Computed values

Q: What does HISS give for a complex of a substitutional arsenic impurity at the silicon site and a substitutional vanadium impurity at the silicon site in 4H-SiC in P6₃mc, #186 (on the hexagonal site of Si and the quasi-cubic site of Si, net spin 0 μB at charge +2 and 1 μB at charge +1) (remark: the pair isn't bound at some charges; this method missed its lab check)?
A: The (2+/+) charge transition level above the VBM is 0.50 eV and the (2+/+) charge transition level below the CBM is 3.18 eV.

Task: estimate the r2SCAN result for a complex of a substitutional zinc impurity at the aluminum site and a hydrogen interstitial defect in wurtzite AlN (net spin 1 μB at charge +1 and 0 μB at charge 0) (remark: one charge would lose its carrier to a band; this method missed its lab check).
Answer: (+/0) charge transition level above the VBM -0.16 eV and (+/0) charge transition level below the CBM 5.06 eV

Q: What does DD-RSH-CAM give for a substitutional lithium impurity at the hafnium site in ordered Hf₀.₅Zr₀.₅O₂ in P-1, #2 (an ordered alloy)?
A: The (+/0) charge transition level above the VBM is 2.22 eV, the (+/0) charge transition level below the CBM is 4.31 eV, the (0/3-) charge transition level above the VBM is 2.41 eV and the (0/3-) charge transition level below the CBM is 4.12 eV.

Task: estimate the HSE06 result for interstitial Zr inside the layer in free-standing monolayer ZrNCl (β) (remark: a charge is only barely stable; such values missed their lab check).
Answer: (2+/+) charge transition level above the VBM 1.84 eV, (2+/+) charge transition level below the CBM 1.05 eV and ε(+2/+1) − E_vac -5.59 eV

Task: estimate the HSE06 result for a substitutional indium impurity at the zirconium site in polar orthorhombic ZrO₂ (remark: the host's gap may be too narrow; not checked against measurements).
Answer: (+/-) charge transition level above the VBM 0.93 eV

Q: What does HSE06 give for C on Ga's site in Ga3AlP4 in P-43m (an ordered alloy) (remark: this method missed its lab check)?
A: The (+/-) charge transition level above the VBM is 1.54 eV and the (+/-) charge transition level below the CBM is 0.75 eV.

Task: estimate the HSE06 on r2SCAN geometries result for an extra Ba atom in porous organosilicate glass (SiCOH) with two methyl groups to three Si (mean over cells' lowest sites) (remark: not checked against measurements; the glass is a bond-switching model).
Answer: (2+/0) charge transition level above the VBM 4.48 eV

Task: estimate the r2SCAN+rVV10 with HSE06 band edges + a hydrogenic model with r2SCAN's band mass result for a silver interstitial defect in ordered In₀.₇₅Al₀.₂₅As in P-43m, #215 (an ordered alloy) (remark: a lower state may be missing; spin-orbit coupling matters here, and is left out; less sure for a partly filled d or f shell).
Answer: (+/0) charge transition level above the VBM 1.03 eV and (+/0) charge transition level below the CBM 0.00 eV

Q: What does r2SCAN+rVV10 with HSE06 band edges + a hydrogenic model with r2SCAN's band mass give for a substitutional tin impurity at the aluminum site in ordered AlSb₀.₅As₀.₅ in P-4m2, #115 (an ordered alloy) (remark: spin-orbit coupling matters here, and is left out; this method missed its lab check)?
A: The (+/0) charge transition level above the VBM is 1.31 eV and the (+/0) charge transition level below the CBM is 0.02 eV.

Task: estimate the HSE06 result for B interstitial within a freestanding 1T-SnS₂ monolayer (remark: depends on the cell's size; such values missed their lab check).
Answer: (+/0) charge transition level above the VBM 2.03 eV, (+/0) charge transition level below the CBM 0.49 eV, ε(+1/0) − E_vac -5.41 eV, (0/-) charge transition level above the VBM 2.59 eV, (0/-) charge transition level below the CBM -0.07 eV and ε(0/-1) − E_vac -4.85 eV

Task: estimate the HSE06 result for Re on Pb's site in PbZrO3 in Pbam (on the 4h site with 8 O neighbours at a mean 2.73 Å) (remark: spin-orbit coupling matters here, and is left out; less sure for a partly filled d or f shell; an unsure finite-size correction; the host's gap is unsure).
Answer: (5+/4+) charge transition level above the VBM 1.30 eV and (5+/4+) charge transition level below the CBM 2.63 eV

Task: estimate the HSE06 result for a complex of a substitutional gallium atom and a substitutional gallium atom in diamond cubic Si (net spin 0 μB at charge 0 and 1 μB at charge -1).
Answer: (0/-) charge transition level above the VBM 0.55 eV and (0/-) charge transition level below the CBM 0.59 eV

Task: estimate the DD-RSH-CAM result for a substitutional sodium impurity at the niobium site in trigonal NbLiO₃ (remark: not converged with the cell's size; the carriers may be the host's own; a charge may not be stable).
Answer: (4+/3+) charge transition level above the VBM 1.80 eV

Q: What does r2SCAN+rVV10 give for free-standing InSe monolayer with Al at the Se site (remark: such values missed their lab check)?
A: The (0/-) charge transition level above the VBM is 1.40 eV, the (0/-) charge transition level below the CBM is 0.67 eV and the ε(0/-1) − E_vac is -4.87 eV.

Q: What does HSE06 give for a complex of a substitutional tantalum impurity at the hafnium site and a hydrogen interstitial defect in monoclinic HfO₂ in P2₁/c, #14 (in its lowest form at each charge) (remark: not checked against measurements)?
A: The (0/-) charge transition level above the VBM is 4.98 eV, the pressure dependence of the (0/-1) level above E_V, d(E_T − E_V)/dP is 18 meV/GPa and the d[E_C − ε(0/-1)]/dP is -18 meV/GPa.

Task: estimate the HSE06 result for a complex of a substitutional nitrogen impurity at the oxygen site and a substitutional yttrium impurity at the hafnium site in HfSiO₄ in I4₁/amd, #141 (in its lowest form at each charge) (remark: the pair may not be bound; not checked against measurements).
Answer: (-/2-) charge transition level above the VBM 3.13 eV, pressure dependence of the (-1/-2) level above E_V, d(E_T − E_V)/dP 9 meV/GPa and d[E_C − ε(-1/-2)]/dP 16 meV/GPa